| Formula | Space group | Case | Theory | Remark | Electron work function [eV] | lab value |
|---|---|---|---|---|---|---|
| MoN | I4/mmm | (110) surface, 4.0 Å film | DFT-PBE | - | 3.65 | MoN (phase not stated): work function 5.33 eV (capacitor top electrode material) |
| Pt-Al compound Pt2Al3 | - | (10-10) film, ≈11 Å thick, Al → Si substitution at the outermost Al sites | DFT-PBEsol | - | 4.92 | - |
| Ge1 In2 Te4 | - | neutral In antisite on the Ge site in a sheet, 28 atoms per supercell | DFT-r2SCAN | - | 5.12 | - |
| Li-Sn compound Li7Sn2 | Cmmm | (100) surface plane, 9.7-Å-thick slab | DFT-r2SCAN | - | 2.78 | - |
| C40 CrSi2(0001) slab | P6222 | 4.2-Å-thick slab | DFT-PBE | doubtful | 4.35 | CrSi2 (P6222): work function 3.9 eV (approximate mid-value of reported values) |
| Ru-Cu-Al compound RuCuAl4 | R-3m | (11-20) surface plane, 8.1-Å-thick slab | DFT-r2SCAN | - | 4.47 | - |
| molybdenum tin silicide MoSnSi | P3212 | (0001) surface plane, 4.7-Å-thick slab | DFT-r2SCAN | - | 4.46 | - |
| titanium vanadium silicide TiVSi4 | P2/c | (010) surface plane, 16.9-Å-thick slab | DFT-r2SCAN | - | 3.82 | - |
| TiNb2CN2 | Imm2 | (010) surface, 8.7 Å film | DFT (LDA) | - | 3.41 | - |
| α-MoB2(10-11) slab | - | 10.2-Å-thick slab | DFT (LDA) | - | 5.21 | - |
| Ti-Ta-Ru compound TiTa2Ru3 | P4/mmm | (101) surface plane, 8.7-Å-thick slab | DFT-PBEsol | - | 4.14 | - |
| Ge1 Si1 Ti1(010) slab | C2/c | 8.3-Å-thick slab | DFT (LDA) | - | 4.70 | - |
| InGaNSb | Cm | sheet, 1 layer | rVV10 | doubtful | 4.61 | - |
| Hf2NbN3 | Immm | (001) surface, 9.5 Å film | revPBE | - | 2.85 | - |
| AgCuS2 | P21/c | (010) surface, 4.8 Å film | DFT-PBEsol | - | 5.83 | - |
| In-Al-Bi compound InAlBi2 | Amm2 | (010) surface plane, 12.1-Å-thick slab | DFT-PBEsol | - | 4.21 | - |